At the r2SCAN+D3(BJ) level, NbSn2Se6 (space group C2/m, no. 12) shows a calculated band gap Eg of 0.0 eV.
At the r2SCAN level, a Zn dopant on a Ge site (site 1 of 2) in Ti2Ge (space group P31m, no. 157) (1 in 9) shows a substitution energy of 2.0 eV.
At the rev-vdW-DF2 level, the (110) surface of B2 ScPt (space group Pm-3m) (6.9 Å film) shows a work function φ of 3.9 eV.
According to r2SCAN, Sc4AgCu2Zn (space group R-3m, no. 166) has an a of 4.675 Å and a lattice parameter c of 22.97 Å.
According to SOGGA, WTi2SiC4 (space group P3m1, no. 156) (remark: doubtful: it includes the strain energy of another functional's geometry) has a ΔHf of 0.1 eV per atom.
At the HSE06 level, Sb substituting for Sn in V6SnGe (space group Pm-3) (1 in 4) shows a substitution energy of -1.0 eV.
According to TM, Sb12P2Se14Te7 (space group R3) (far pair) (remark: doubtful: it includes the strain energy of another functional's geometry) has a pair binding energy (negative = bound) of 0.130 eV.
According to HSE06, an I dopant on a Cl site in BaVO3Cl (space group Pnma, no. 62) (1 in 8) has a calculated largest gap near EF of 2.894 eV and a calculated HOMO-LUMO energy gap ΔEHL of 2.894 eV.
According to PET-MAD-S 1.6 (machine-learned potential), Ta3V2Re6Si (space group Cmmm) has a ΔHf of -0.4 eV per atom.
According to PBEsol+DMFT, the (010) surface of K2VCl3F (space group Immm) (7.3 Å film) (remark: not the ground state) has a largest screened d-shell local moment in the paramagnetic phase of 2.970 Bohr magnetons and a largest instantaneous d-shell moment m_inst of 3.019 Bohr magnetons.
According to PBEsol, Mg3Zn3S5Se (space group P1) has a ΔHf of -1.1 eV per atom.
At the HSE06 level, a neutral Si vacancy defect in ordered ZrCuGe0.5Si0.5Sb (space group P-4m2, no. 115) (32-atom cell, from the pure elements) (remark: doubtful: it includes the strain energy of another functional's geometry) shows a formation energy E_f of 1.7 eV.
At the HSE06 level, Mg4Sc5Ni (space group P4/mmm, no. 123) (remark: doubtful: a missing or small moment may come from starting with too little spin, or none) shows a highest spin moment of any atom of 0.003 Bohr magnetons.
At the r2SCAN+rVV10 level, Pt substituting for Co in Ti2Co6B (space group Fm-3m) (1 in 24) (remark: doubtful) shows a N(E) within ~0.4 eV of EF of 0.382 states/eV per atom, a spin polarisation of the electronic states near the Fermi level of -46.07 %, a total spin magnetic moment of the cell of 10.79 Bohr magnetons and a highest spin moment of any atom of 0.865 Bohr magnetons.
At the rMS-RPBEl level, a neutral Sn vacancy (site 5 of 8) in Sn8Ge2S9Se (space group P1) (40-atom cell, from the pure elements) (remark: doubtful: it includes the strain energy of another functional's geometry) shows a formation energy E_f of 0.0 eV.
At the r2SCAN level, VB (space group Pnma) shows a N(E) within ~0.4 eV of EF of 0.279 states/eV per atom.
According to HSE06+D3(BJ), a freestanding sheet of VTeSe4 (space group C2/m, no. 12) (4 layers) has a highest spin moment of any atom of 1.764 Bohr magnetons.
According to RS-DDH, S substituting for Br in ZrSe2Br2 (space group C2/m) (1 in 12) has a total spin magnetic moment of the cell of 0.997 Bohr magnetons and a highest spin moment of any atom of 0.233 Bohr magnetons.
At the PBEsol level, a neutral As vacancy defect in B3P2As (space group P3m1, no. 156) (24-atom cell) (remark: doubtful: the moment doesn't fit the electron count, so bands are partly filled on this k-mesh) shows a total spin magnetic moment of the cell of 0.625 Bohr magnetons and a highest spin moment of any atom of 0.065 Bohr magnetons.
According to PBEsol, ordered CuIn1.5Ga1.5P2S2 (space group I222, no. 23) has an E_mix (ref. CuIn3P2S2 and CuGa3P2S2, both P-4m2) of 5.987 meV atom⁻¹.
According to LDA, Nb5Si3 (space group P63/mcm) has a N(E) within ~0.4 eV of EF of 0.721 states/eV per atom.
At the r2SCAN+rVV10 level, a neutral Si vacancy defect (next to 7 Nb, 1 Pt and 1 Si) in Nb2PtSi2 (space group C2/m, no. 12) (30-atom cell) shows a N(E) within ~0.4 eV of EF of 0.444 states/eV per atom.
At the r2SCAN level, Ba3La3AsP2Se3 (space group Cm, no. 8) shows a speed of sound (shear waves, polycrystal) of 2.484 km/s and a θD^el of 257.3 K.
At the WC level, a neutral Ni vacancy defect in LaNiGa (space group P63/mmc, no. 194) (24-atom cell) shows a N(E) within ~0.4 eV of EF of 1.024 states/eV per atom.